Task: estimate the AM05 result for ScHfPtPd in F4̄3m.
Answer: DOS within ~0.4 eV of EF 0.855 states/eV per atom

Q: What does hybrid DFT (HSE06) give for LuNiIn2 in Cmcm?
A: The DOS within ~0.4 eV of EF is 0.310 states/eV per atom and the highest zone-center phonon frequency of the computed cell is 200.5 cm^-1.

Q: What does DFT (PBEsol) give for Ni_Sn× (site 2 of 3) in Ni₂InSn in Pmm2 (24-atom cell)?
A: The DOS within ~0.4 eV of EF is 0.699 states/eV per atom, the spin polarisation in the vicinity of the Fermi level is -18.43 %, the net spin magnetization integrated over the cell is 1.296 μ_B and the largest local spin magnetic moment μ_spin is 0.756 μ_B.

Q: What does DFT (r2SCAN) give for a neutral Ge interstitial in Hf3Ge in P1 (32-atom cell)?
A: The DOS within ~0.4 eV of EF is 0.628 states/eV per atom.

Task: estimate the DFT (r2SCAN) result for Sb_Al in V₂AlC MAX phase in P6₃/mmc (1 in 8).
Answer: DOS within ~0.4 eV of EF 0.567 states/eV per atom

Q: What does DFT (PBEsol) give for N_O (next to 2 Cu and 2 Mg) in MgCu₂O₄ in Imma (12.5% N) (remark: doubtful)?
A: The DOS within ~0.4 eV of EF is 0.667 states/eV per atom, the net spin magnetization integrated over the cell is 2.169 μ_B and the largest local spin magnetic moment μ_spin is 0.745 μ_B.

Task: estimate the rMS-RPBEl result for V_Pt× (site 2 of 3) in Sr₂Pt₄GaAl₃ in P4̄m2 (30-atom cell).
Answer: DOS within ~0.4 eV of EF 0.451 states/eV per atom

Q: What does MS-B86bl give for Sc₅SiS₄ in I4/m?
A: The DOS within ~0.4 eV of EF is 0.411 states/eV per atom.

Q: What does PBEsol+SOC give for Fe₄MnSi₇ in I4/mmm (middle pair)?
A: The DOS within ~0.4 eV of EF is 0.447 states/eV per atom, the net spin magnetization integrated over the cell is 7.954 μ_B, the largest local spin magnetic moment μ_spin is 3.129 μ_B and the largest single-atom μ_orb (magnitude) is 0.014 μ_B.

Task: estimate the DFT (PBEsol) result for a sheet of La2SeSTe4.
Answer: DOS within ~0.4 eV of EF 0.173 states/eV per atom

Q: What does DFT (PBEsol) give for K_Cs in Cs₂NbClI₅ in I4mm (12.5% K)?
A: The DOS within ~0.4 eV of EF is 0.744 states/eV per atom.

Q: What does DFT-LDA give for tin-site vanadium in A15 Ta₃Sn (1 in 8)?
A: The DOS within ~0.4 eV of EF is 0.965 states/eV per atom.

Task: estimate the hybrid DFT (HSE06) result for Mg6InSn in P4/mmm (remark: doubtful).
Answer: DOS within ~0.4 eV of EF 0.387 states/eV per atom

Q: What does MS-B86bl give for LaRh2 in P63/mmc?
A: The DOS within ~0.4 eV of EF is 0.699 states/eV per atom.

Task: estimate the DFT (r2SCAN) result for Nb₃V₃C₄ in Amm2.
Answer: DOS within ~0.4 eV of EF 0.491 states/eV per atom, Voigt–Reuss–Hill shear modulus 131.0 GPa, VRH-averaged elastic modulus E 337.7 GPa, alloy formation enthalpy from the P4/mbm parent compounds Nb₃C₂ and V₃C₂ 151.9 meV/atom, Voigt-Reuss-Hill Poisson ratio ν_VRH 0.289 and polycrystalline longitudinal sound velocity 7.749 km s⁻¹

Q: What does hybrid DFT (HSE06) give for CaMg₂Cu₄ in I4/mmm?
A: The DOS within ~0.4 eV of EF is 0.327 states/eV per atom.